First-principles data

At the r²SCAN+rVV10 level, the reaction O-H* + RuO4 → O-RuO3(OH)* at a full inhibitor layer of 1,2,4-triazole (bound by triazole + OH* → C2H2N3* + H2O; 3.4 per nm²) on OH-terminated amorphous SiO₂ (4.1 OH nm⁻²) (1.45 nm² supercell) (remark: not checked against measurements; an unconfirmed saddle; one patch of a glass that a learned potential made; the slab has a lower form) shows an energy of the transition state with respect to the separated reactants of 1.20 eV, an activation barrier from the adsorbed state of 1.74 eV and an E_TS(inhibited) − E_TS(uninhibited), each at its best site of 0.56 eV.
At the rev-vdW-DF2//r²SCAN+rVV10 level, the reaction O-H* + HfCl4 → O-HfCl3* + HCl at a full inhibitor layer of (dimethylamino)trimethylsilane (bound by SiMe3(NMe2) + H* → SiC3H9* + C2H7N; 2.0 per nm²), less one molecule per cell, on β-Si₃N₄(0001) surface terminated with 6.0 OH nm⁻² and 6.0 NH nm⁻² (1.50 nm² supercell) (remark: not checked against measurements; from a constrained structure, not a true saddle; the slab has a lower form) shows an energy of the transition state with respect to the separated reactants of -0.19 eV, an activation barrier from the adsorbed state of 1.41 eV and an E_TS(inhibited) − E_TS(uninhibited), each at its best site of -0.48 eV.
According to r²SCAN+rVV10, the reaction MoO2Cl2 → MoO2Cl* + Cl* at a full inhibitor layer of acetic acid (bound by AcOH → C2H3O2* + ½ H2; 7.6 per nm²) on bare Ru(0001) slab (1.57 nm² supercell) (remark: not checked against measurements; the inhibitors move aside, over an unknown barrier) has an energy of the transition state with respect to the separated reactants of 0.66 eV and a reaction energy with the products still adsorbed, referenced to the separated reactants of 0.11 eV.
According to optB88-vdW//r²SCAN+rVV10, the reaction [C5H14NSi]* + SiH2(NEt2)2 → NEt2* + [C5H14NSi]SiH2(NEt2)* (SiH2(NEt2)2 = bis(diethylamino)silane) at a full inhibitor layer of (dimethylamino)trimethylsilane (bound by SiMe3(NMe2) → SiC5H14N* + ½ H2; 2.0 per nm²) on bare W(110) slab (1.48 nm² supercell) (remark: not checked against measurements; from a constrained structure, not a true saddle) has an energy of the transition state with respect to the separated reactants of 3.14 eV and an activation barrier from the adsorbed state of 3.98 eV.
At the rev-vdW-DF2//r²SCAN+rVV10 level, the reaction [C6H6N]* + Mo(PhEt)2 → [C6H6N]Mo(PhEt)* + PhEt (Mo(PhEt)2 = bis(ethylbenzene)molybdenum) at a full inhibitor layer of aniline (bound by aniline + OH* → C6H6N* + H2O; 4.5 per nm²) on amorphous Al2O3 with 7.2 OH per nm² (1.11 nm² cell) (remark: not checked against measurements; from a constrained structure, not a true saddle; one patch of a glass that a learned potential made; the slab has a lower form) shows an energy of the transition state with respect to the separated reactants of 3.67 eV.
At the r²SCAN+rVV10 level, the reaction Hf-O + H2O → Hf-OH + H-O of one molecule with one Hf-O bond in non-crystalline HfO₂ (lowest value found among bonds of this type) (remark: barely checked against measurements; a learned potential made the glass; probably about 0.2 eV too low, to judge by coupled cluster on molecules; the search is unsure in glasses with a metal; the molecule may have easier ways to react; the attacked bond doesn't fully break) shows a reaction barrier measured from the free molecule and the empty glass of -1.12 eV.